Simulation summary

Task: estimate the r²SCAN result for an O atom (bonded to 2 In, 1 Ga and 1 Zn at 1.90 to 2.25 Å) in amorphous InGaZnO4 (a-InGaZnO4) (quenched, defect-free, sample ID 2) (remark: such values missed their lab check; a learned potential made the glass).
Answer: quadrupole coupling C_Q of ¹⁷O -3.85 MHz and field-gradient asymmetry η 0.43

Task: estimate the r2SCAN+rVV10 result for HNMe2 adsorbed on Ge(100)-(2×1), with one Cl on each dimer atom (undissociated, 0.78 molecules/nm²).
Answer: shortest bond from adsorbate N to surface Ge 2.09 Å, shortest hydrogen bond (N-H···Cl, from the adsorbate's H to the acceptor) 2.41 Å, largest change in C-N bond length on adsorption 0.030 Å, largest change in C-H bond length on adsorption -0.012 Å and largest change in N-H bond length on adsorption 0.012 Å

Task: estimate the LC-ωPBE-D3(BJ)/SMD//B3LYP-D4 result for the wet-etch reaction in which aqueous HF2⁻ breaks the Si-Si bond of silicon modeled as a Si(SiH3)(OH)2-SiH3 cluster (extra explicit waters: 3, etchant: 1 M, mechanism: associative) (remark: this method missed its lab check; in ωB97M-V/SMD it lies below a neighboring minimum, so is no barrier from that side).
Answer: Gibbs energy of the third transition state relative to the separated reactants (H transfer, 25 °C) 54.9 kJ/mol

Q: What does HSE06-D3(BJ)//r2SCAN+rVV10 give for the ligand transfer F* + Si(CH3)4 → CH3* + SiF(CH3)3, which hands CH3 to a top Mg atom (originally bonded to 5 F) on MgF2(110) (1.58 nm² cell) (remark: not checked against measurements)?
A: The adsorption energy before reaction (negative if bound) is -0.98 eV and the reaction energy (from the separated reactants to the adsorbed products, before desorption) is 0.86 eV.

Task: estimate the one-shot HSE06 on r2SCAN+rVV10 orbitals and geometries result for a free-standing (011) slab of polar orthorhombic (Pca21) ZrO2 with 8 cation layers (polar c axis, 2 O replaced with F (2 F per O) on each face of a 38 Å² surface cell) (remark: this method missed its lab check; it may have no barrier to the lower form; only metastable; the k-mesh can miss a band edge).
Answer: ionisation energy (from the bulk band edge, polarization's positive face) 9.55 eV and ionisation energy (from the bulk band edge, polarization's negative face) 11.01 eV

Q: What does transition-state theory on rev-vdW-DF2//r2SCAN+rVV10 give for the reaction C4H9* + H2 → C4H10 + H* at a full inhibitor layer of butanethiol (bound by BuSH → C4H9* + S* + ½ H2; 2.7 per nm²) on W(110) (clean surface) (1.48 nm² slab cell, gas phase at 10 Pa) (remark: r2SCAN+rVV10 missed its lab check on layers' densities and losses)?
A: The Arrhenius activation energy of desorption of the gaseous product (250 °C) is 0.39 eV and the log10 of the rate constant of desorption of the gaseous product in s⁻¹ (250 °C) is 11.8.

Q: What does LDA give for Al0.67Sc0.33N in the NaCl (B1) structure containing 16.7% gallium on the metal sites (fully relaxed Al24Sc16Ga8N48 supercell, one special quasi-random structure) (remark: the same calculation in r2SCAN+rVV10 missed its lab check)?
A: The energy relative to the wurtzite phase is 92.2 meV per formula unit.

Task: estimate the a collision-limit estimate on CCSD(T)//PBE0-D3(BJ) result for the gas-phase reaction PEt3 → PEt2 + Et (remark: not checked against measurements).
Answer: log10 of an upper bound on the high-pressure rate constant in s⁻¹ (200 °C) -12.4, log10 of an upper bound on the high-pressure rate constant in s⁻¹ (300 °C) -6.7 and log10 of an upper bound on the high-pressure rate constant in s⁻¹ (400 °C) -2.7

Task: estimate the binary-encounter-Bethe (BEB) theory on Hartree-Fock orbitals with an ωB97M-V threshold result for gaseous AgI (name: silver monoiodide) (remark: not checked against measurements; its ionization threshold is unsure; Hartree-Fock's electronic state may differ from DFT's).
Answer: total electron-impact ionization cross section at 70 eV 11.1 Å², total electron-impact ionization cross section at 100 eV 10.4 Å², total electron-impact ionization cross section at 200 eV 7.96 Å², total electron-impact ionization cross section at 500 eV 4.65 Å² and total electron-impact ionization cross section at 1000 eV 2.82 Å²

Task: estimate the optB88-vdW//r2SCAN+rVV10 result for the reaction O-[C3H9Si]* + Si2Cl6 → O-Si(SiCl3)Cl2* + [C3H9Si]Cl at a full inhibitor layer of (dimethylamino)trimethylsilane (bound by SiMe3(NMe2) + H* → SiC3H9* + C2H7N; 2.8 per nm²), less one molecule per cell, on amorphous SiO2 surface bearing 4.1 OH groups per nm² (supercell area of 1.45 nm²) (remark: not checked against measurements; a higher saddle may lie on the way; one patch of a glass that a learned potential made; the slab has a lower form).
Answer: transition-state energy (relative to the separated reactants) 1.63 eV and activation barrier (from the adsorbed state) 2.44 eV

Task: estimate the ωB97M-V//ωB97X-D3(BJ) result for the gas-phase dissociation FeF(CO)4⁺ → Fe(CO)4 + F⁺ (remark: not checked against measurements; far from the other functionals; a ground state's spin is unsure).
Answer: dissociation energy at 0 K 13.96 eV

Task: estimate the r2SCAN+rVV10//rev-vdW-DF2 result for the reaction CH2CHC* → CHCHC* + H* on Mo(110) (remark: not checked against measurements).
Answer: reaction energy (each species adsorbed separately) -0.59 eV

Q: What does rev-vdW-DF2 give for the (012) Rh2Si surface [Pnma] (outer planes as cut: Rh/Rh/Rh/Rh at depths of 0.0/0.1/0.7/0.8 Å, axes: 5.5 × 3.9 × 7.4 Å) (remark: not checked against measurements)?
A: The work function is 4.90 eV.

Q: What does RPBE give for aluminum atom replacing rhodium at the Σ3 [1-10](112) symmetric tilt grain boundary in RhAl of CsCl type (areal concentration: one antisite defect in every 0.87 nm²) (remark: not checked against measurements)?
A: The Rice-Wang change in the work of separation per antisite atom (negative if embrittling) (antisite atom at its most stable site on either fracture surface) is -1.26 eV.

Task: estimate the scalar-relativistic r2SCAN result for an isolated neutral Ar–K atom pair (lowest state identified, spin-unrestricted SCF).
Answer: expectation value of S² (0.45 Å apart) 0.75, expectation value of S² (0.5 Å apart) 0.93, expectation value of S² (0.6 Å apart) 3.76, expectation value of S² (0.7 Å apart) 1.75, expectation value of S² (0.8 Å apart) 3.75 and expectation value of S² (0.9 Å apart) 3.75

Q: What does scalar-relativistic LDA give for an isolated neutral Cr–Tc atom pair (lowest state found, impact parameter b = 0, vs. Ecm) (remark: not checked against measurements)?
A: The distance of closest approach (at 1 eV) is 1.442 Å, the distance of closest approach (at 3 eV) is 1.405 Å, the distance of closest approach (at 10 eV) is 1.317 Å, the distance of closest approach (at 30 eV) is 1.181 Å, the distance of closest approach (at 100 eV) is 0.983 Å and the distance of closest approach (at 300 eV) is 0.791 Å.

Task: estimate the r2SCAN+rVV10 result for the band of the bend of CH bonded to two C (mixed with the C-C stretch of CH bonded to two C; the highest in wavenumber of 9 such; one mode per cell) at the reacting site after the step OH* + aniline → NHPh* + H2O on hydroxylated m-HfO2(-111) surface (OH coverage: 2.3 nm⁻² terminal, 2.3 nm⁻² bridging) (simulation cell of 1.3 nm²) (remark: the product may have lower forms).
Answer: share of the named motion in the band 65 %

Task: estimate the r²SCAN result for fcc Au Σ9 (221)[1-10] symmetrical tilt grain boundary with K impurity (Au-site substitution at the loosest site, GB area per solute 0.77 nm²) (remark: this method missed its lab check).
Answer: segregation energy from a substitutional site in bulk Au (negative if bound) -1.01 eV

Q: What does r2SCAN+rVV10 give for the layered Ruddlesden-Popper perovskite Sr3Ti2O7 ((001) film clamped to the lattice of SrVO3, space group Ccce) (remark: not checked against measurements)?
A: The share of O in the valence band edge is 0.98 and the share of Ti in the conduction band edge is 0.94.

Q: What does PBEsol on rescaled r2SCAN geometries give for CoSi2 (cobalt disilicide) [Fm-3m] (remark: not checked against measurements)?
A: The bulk ballistic conductance per area at 300 K (along [1-21]) is 0.819 ×10¹⁵ S/m².

Q: What does ωB97X-D3(BJ) give for gaseous RuF3Cl (name: chlorotrifluororuthenium) (remark: a ground state's spin is unsure)?
A: The zero-point energy is 0.213 eV, the lowest harmonic wavenumber is 94 cm-1 and the highest harmonic wavenumber is 710 cm-1.

Q: What does transition-state theory on optB88-vdW//r2SCAN+rVV10 give for the reaction [C5H7O2]* + Mo(cht)(CO)3 → [C5H7O2]Mo(cht)(CO)2* + CO (Mo(cht)(CO)3 = tricarbonyl(cycloheptatriene)molybdenum) at a full inhibitor layer of acetylacetone (enol) (bound by Hacac + NH2* → C5H7O2* + NH3; 3.4 per nm²) on amorphous Si3N4 film surface with NH2 and NH site densities of 4.3 and 4.3 nm⁻², respectively (1.16 nm² slab cell, gas phase at 10 Pa) (remark: not checked against measurements; an unconfirmed saddle; its edge-sharing tetrahedra may be unusually reactive; one patch of a glass that a learned potential made; the slab has a lower form; with estimated vibrations)?
A: The Arrhenius activation energy of the reaction from the adsorbed state (250 °C) is 1.35 eV, the log10 of the rate constant of the reaction from the adsorbed state in s⁻¹ (250 °C) is 0.3, the log10 of the reverse rate constant in s⁻¹ (250 °C) is 9.2 and the log10 of the reaction probability per collision (250 °C) is -11.0.

Task: estimate the r2SCAN-D4/SMD//B3LYP-D4 result for the aqueous cleavage of the B-N bond of B(OH)2-NHB(NH2)2 (a cluster model of boron nitride) by OH⁻ (extra explicit waters: 3, etchant: 1 M, mechanism: associative) (remark: this method missed its lab check).
Answer: Gibbs energy of the product complex relative to the separated reactants (25 °C) -26.8 kJ/mol

Q: What does r²SCAN give for Sn on the Si site at the (110) twin boundary in MnP-type NiSi (lowest-energy site, one solute atom per 0.68 nm²)?
A: The shortest Sn-Ni distance from the solute is 2.44 Å, the shortest Sn-Si distance from the solute is 2.75 Å, the Bader charge of the Sn solute is 0.56 e and the Voronoi volume of the Sn solute is 14.3 Å³.